With PET-OMat-S (machine-learned potential), we obtain for CuNi2Co (No. 12) a bulk modulus of 186 GPa. With PBEsol, we obtain for pyrochlore lutetium hafnate (No. 227) a bulk modulus of 182 GPa. Calculations on Al2CoRh (No. 123) with SevenNet-0 (machine-learned potential) yield a bulk modulus of 188 GPa. Calculations on NiPt2Fe (No. 187) with EAM (force field) yield a bulk modulus of 213 GPa. Calculations on Ba3HfSn2O9 (P4/mmm) with SevenNet-0+D3(BJ) (machine-learned potential) yield a bulk modulus of 149 GPa. Calculations on beta1-Cu3Al (Fm-3m) with PBE (remark: doubtful) yield a bulk modulus of 131 GPa. With r²SCAN, we obtain for Ca2Si (Fm-3m) a bulk modulus of 39 GPa. With PBE, we obtain for BiPdLaSb (No. 129) a bulk modulus of 59 GPa. Calculations on Cd2Mg (No. 227) (using the MgZn2 cell parameters) with PBE yield a bulk modulus of 196 GPa. Calculations on LiInSe2 (P-4m2) with optB88-vdW yield a bulk modulus of 35 GPa. Calculations on SnInSr (No. 194) with MACE-MPA-0 (machine-learned potential) yield a bulk modulus of 35 GPa. In experiments on SiC (phase not stated), the bulk modulus is 226 GPa (ceramic, ultrasonic pulse-echo). With PBE, we obtain for 2H-silicon carbide (No. 186) (from an initial WZ structure) a bulk modulus of 214 GPa.